Computed values

Compound & Space group & Case & Method & Result \\
\hline
CaMo₂O₅ & #11 & - & DFT (r2SCAN) & volume 13 Å³ per atom \\
Sr₄Po₃S & #221 & - & DFT (r2SCAN) & hole mass (harmonic mean over directions) 0.328 m_e; highest zone-centre vibration of the computed cell 135.6 cm⁻¹ \\
SrCaAu₂Ga₂ & #164 & - & DFT (LDA) & density of states within about 0.2 eV of the Fermi level 0.587 states/eV per atom \\
AlGa₃Se₂S₂ & #6 & - & SCAN+rVV10 & calculated band gap 1.5 eV \\
Ge₄S₂SeTe & #12 & - & DFT (r2SCAN) & formation energy -0.1 eV per atom \\
Al₅Ge & #65 & - & DFT (r2SCAN) & volume 16 Å³ per atom \\
RbTlS & #156 & - & PBEsol+D3(BJ) & calculated smallest direct gap 1.625 eV \\
InGa₂AlO₆ & #148 & -0.75% biaxial strain in the (0001) plane & MACE-MPA-0 (machine-learned potential) & volume 11 Å³ per atom \\